First-principles data

- LaRh2Zn3 (space group No. 191): DFT (PBEsol) DOS within ~0.2 eV of E_F 0.495 states/eV per atom, G_Hill 41.22 GPa, Young's modulus (Voigt–Reuss–Hill average) 111.2 GPa, c11 152.0 GPa, c12 94.55 GPa, c13 104.6 GPa
- Sr2CdAs2 (space group No. 36): SG4 formation enthalpy -0.91 eV/atom